Simulation summary

formula; space group; system; theory; remark; result
SrCuAs; -; (11-20) film, about 8 Å thick (on the ordered crystal's own axes), with Bi for the outermost As; BLYP; -; calculated Eg 0.00 eV
ordered Cd₀.₅Zn₀.₅O; P-4m2, tetragonal; Zn-site Hg (Hg_Zn), 1 out of 8; r²SCAN; -; "a-axis lattice constant 3.428 Å; c-axis lattice parameter 9.768 Å; average distance from the impurity site to the 4 nearest atoms 2.253 Å; lattice volume change on a per-atom basis 2.522 %"
(010)-oriented Cr₂Ag₂SbS₆ surface; C2/m, monoclinic; 5.4 Å thick film; LDA; -; electron affinity (EA) 5.22 eV
ordered GaSe₀.₃₇₅S₀.₆₂₅; Cm, monoclinic; -; rev-vdW-DF2; -; "harmonic mean of the directional hole effective masses 0.308 m_e; ΔH_mix relative to GaSe (P-6m2) and GaS (P-6m2) 6.287 meV per atom"
Be2HgZn3S6; C2; -; HSE06; -; average volume per atom 18.6 A^3/atom
V7Mo2; C2/m; (100) surface, 17.9 Å film; HISS; doubtful: it includes the strain energy of another functional's geometry; E_surf 2.95 J/m^2
Y₂Ni₄AlGe₃; P-4m2, tetragonal; -; LDA; -; density of states within about 0.4 eV of the Fermi energy 0.617 states/eV per atom
ZrTa₄C₅; I4/mmm, tetragonal; Ta-site Ti (Ti_Ta) (site 2 of 2), 1 out of 20; r2SCAN+SOC; doubtful: it includes the strain energy of another functional's geometry; substitutional energy -1.00 eV
Au3Cu; Pm-3m; Pb substituting for Au, 1 in 24; r²SCAN; -; "a-axis lattice constant 4.036 Å; average distance from the impurity site to the 12 nearest atoms 2.927 Å; lattice volume change on a per-atom basis 1.796 %"
YPtP; P-6m2, hexagonal; -; r²SCAN; -; "a-axis lattice constant 4.100 Å; c-axis lattice parameter 3.922 Å"
(100)-oriented SrMgZnGe₂ surface; I-4m2, tetragonal; 8.8 Å thick film; HSE06; doubtful: it includes the strain energy of another functional's geometry; E_surf 0.86 J/m^2
Cu₇Al₆; R-3m, rhombohedral; Cu-site Pd (Pd_Cu) (12-fold site), 1 out of 28; HSE06; doubtful: it includes the strain energy of another functional's geometry; substitutional energy -1.38 eV
Cd7S6Se; R3m; In substituting for Cd (site 1 of 7), 1 in 21; HSE06; -; "calculated largest gap near EF 1.350 eV; calculated HOMO-LUMO gap 0.000 eV"
Ca₂Al₃Se₆; C2/m, monoclinic; -; AM05; -; density of states within about 0.4 eV of the Fermi energy 0.360 states/eV per atom
(001)-oriented La₃PAs₂ surface; Immm, orthorhombic; 19.3 Å thick film; BEEF-vdW; -; vacuum work function 3.77 eV
YbRh₂Si₂; I4/mmm, tetragonal; neutral antisite Si on the Rh sublattice (Si_Rh), 25-atom supercell, elemental reference states; MACE-MPA-0 (machine-learned potential); -; energy of formation 2.42 eV